When Ca2PaB6C6 [Pbam] is calculated with DFT-PBEsol, the formation energy is -0.36 eV per atom. We ran DFT-r2SCAN on PbPt$_2$Sm$_5$ [I4/mcm, no. 140] and found that its formation energy is -0.94 eV per atom. When CuNi$_2$Si [P4/mmm, no. 123] is calculated with DFT-r2SCAN, the formation energy is -0.29 eV per atom. We ran DFT-r2SCAN on Ta$_3$C$_2$As$_2$ [R-3m, no. 166] and found that its formation energy is -0.46 eV per atom. We ran DFT-r2SCAN on PbTaZr$_2$LuC$_3$ [P-6m2, no. 187] and found that its formation energy is -0.82 eV per atom. When Zr$_5$KSe$_6$ [P-6m2, no. 187] is calculated with DFT-PBEsol, the formation energy is -1.43 eV per atom. When Zr6PtCd [Pm-3] is calculated with DFT-r2SCAN, the formation energy is -0.33 eV per atom. Experiment gives UNa4O5 (I4/m) a formation enthalpy of -2457 kJ/mol (298.15 K). We ran DFT-r2SCAN on UNa$_4$O$_5$ [I4/m, no. 87] and found that its formation energy is -2.53 eV per atom. When AgBa$_6$S$_5$ [C2/m, no. 12] is calculated with r²SCAN+rVV10, the formation energy is -2.00 eV per atom. We ran r²SCAN+rVV10 on AlVP$_4$O$_{14}$ [P2$_1$/c, no. 14] and found that its formation energy is -2.54 eV per atom. We ran DFT-r2SCAN on AlSi$_2$B$_4$O$_6$N$_4$H [P1, no. 1] and found that its formation energy is -2.17 eV per atom. When Pa$_3$SmNd$_2$O$_{12}$ [Fddd, no. 70] is calculated with DFT-r2SCAN, the formation energy is -3.95 eV per atom. When BeRh2O4 [Pnma] is calculated with DFT-HSE06, the formation energy is -1.43 eV per atom. When CeCa$_2$LiSeS$_3$ [Pnma, no. 62] is calculated with DFT-r2SCAN, the formation energy is -2.20 eV per atom. We ran HSE06+D3 on InCuF$_6$ [R-3, no. 148] and found that its formation energy is -2.03 eV per atom. When ZnPt$_2$ [Pmma, no. 51] is calculated with DFT-r2SCAN, the formation energy is -0.42 eV per atom. We ran DFT-r2SCAN on WNa$_6$N$_4$ [P4$_2$/nmc, no. 137] and found that its formation energy is -0.43 eV per atom. We ran r²SCAN+rVV10 on CuV3O8 [P-1] and found that its formation energy is -2.25 eV per atom. We ran DFT-r2SCAN on Ir$_4$BaSb$_{12}$ [Im-3, no. 204] and found that its formation energy is -0.45 eV per atom. When Al$_2$Tl$_2$Cd$_2$Ti$_9$C$_5$ [R3m, no. 160] is calculated with r²SCAN+rVV10, the formation energy is -0.68 eV per atom. When ThAgCsTe$_3$ [Cmcm, no. 63] is calculated with r²SCAN+rVV10, the formation energy is -1.21 eV per atom. When Ir$_4$Ni$_{12}$Ge$_{10}$BAs$_5$ [P1, no. 1] is calculated with r²SCAN-L, the formation energy is -0.23 eV per atom. When Cm$_3$TaO$_7$ [C222$_1$, no. 20] is calculated with DFT-r2SCAN, the formation energy is -3.48 eV per atom. When Pt$_3$NiTa$_2$ [Pmm2, no. 25] is calculated with DFT-r2SCAN, the formation energy is -0.68 eV per atom. When V2In2N [R-3m] is calculated with DFT-r2SCAN, the formation energy is -0.56 eV per atom. When Th2FeNiSb2 [I-42d] is calculated with r²SCAN+rVV10, the formation energy is -0.62 eV per atom. We ran DFT-r2SCAN on RhMg$_2$Te$_3$ [P6$_3$/mmc, no. 194] and found that its formation energy is -0.67 eV per atom. We ran r²SCANh on Hg2Cd2TeSe3 [C2] and found that its formation energy is -0.51 eV per atom. When Ti5O(AsO4)6 [R-3] is calculated with DFT-HSE06, the formation energy is -2.05 eV per atom. We ran vdW-DF3-opt2 on In6W4Se17 [P3] and found that its formation energy is -0.48 eV per atom. We ran r²SCAN+rVV10 on KGe$_3$P$_3$ [C2/m, no. 12] and found that its formation energy is -0.23 eV per atom. When Cs$_3$Ge$_8$Si$_{15}$ [Pm-3n, no. 223] is calculated with DFT-r2SCAN, the formation energy is 0.01 eV per atom.